Simulation summary

compound  case  theory  remark  relaxed-cell strain along a [%]  Δb/b₀ on relaxing the cell [%]  relaxed-cell strain normal to the ab plane [%]  dopant-induced linear strain normalized to dopant density [Å³]  calculated ΔE<sub>g</sub> from dopant-induced strain only [eV]
β-Ga<sub>2</sub>O<sub>3</sub>:As (C2/m, [As] = 6.3×10²⁰ cm⁻³, on 1.67% of Ga sites)  ordered neutral dopants, site coordinated by 6 O, undoped-host r2SCAN lattice, site symmetry Cs  r2SCAN  not checked against measurements; another form is close in energy, and other methods may prefer it  0.293  0.157  0.106  2.92  -0.043